compound  space group  method  theoretical band gap [eV]
KTlCdSnTe4  I222, No. 23  PBEsol+D3  0.76